{"compound": "Au2BiIn", "space_group": "Pm", "system": "pressurized to 8 GPa", "method": "MS1", "density of states N(E) averaged over approximately E_F ± 0.2 eV [states/eV per atom]": 0.358, "mean Fermi velocity ⟨v_F⟩ [10⁵ m/s]": 10.28}
{"compound": "Al4LaTi5", "space_group": "P4/mmm", "system": "keeping the LaSc5Al4 lattice", "method": "PBEsol", "density of states N(E) averaged over approximately E_F ± 0.2 eV [states/eV per atom]": 1.422, "spin polarisation near the Fermi level [%]": 6.95, "highest spin moment of any atom [μ_B]": 0.729}
{"compound": "AgCu2Al", "space_group": "I-4m2", "method": "r²SCAN+SOC", "density of states N(E) averaged over approximately E_F ± 0.2 eV [states/eV per atom]": 0.298, "mean Fermi velocity ⟨v_F⟩ [10⁵ m/s]": 10.32}
{"compound": "Ga2N2NbTi3", "space_group": "P3m1", "method": "r2SCAN", "density of states N(E) averaged over approximately E_F ± 0.2 eV [states/eV per atom]": 0.472}